First-principles data

HfO$_2$ (hafnium oxide) in Pca2$_1$, C–vacancy defect pair ($\mathrm{C_{O}}$–$\mathrm{V_{O}}$), charge +1, spin 1/2, on the O site with 4 Hf at a mean 2.18 Å and the O site with 4 Hf at a mean 2.18 Å, about C1 symmetry, nucleus: Hf with 6 O at 1.99 to 2.84 Å and 1 C at 2.15 Å, 2.15 Å from the atom with the most spin by PBEsol on HSE06 geometries (remark: this charge is never the stable one; the electron may be partly the host's own; the isotropic part lacks core polarization) => ¹⁷⁷Hf isotropic hyperfine parameter a$_{iso}$ -10.6 MHz, dipolar ¹⁷⁷Hf hyperfine coupling constant T (A∥ = a$_{iso}$ + 2T) -0.82 MHz
HfZrO4 in Pc, Ga on Hf's site next to La on Hf's site, polar orthorhombic phase, Hf and Zr in alternate (001) planes, charge -1, spin 1/2, about C1 symmetry, nucleus: Hf with 7 O at 2.07 to 2.19 Å, 2.13 Å from the atom with the most spin by PBEsol on HSE06 geometries (remark: this charge is never the stable one; the isotropic part lacks core polarization) => ¹⁷⁷Hf isotropic hyperfine parameter a$_{iso}$ -10.8 MHz, dipolar ¹⁷⁷Hf hyperfine coupling constant T (A∥ = a$_{iso}$ + 2T) -0.29 MHz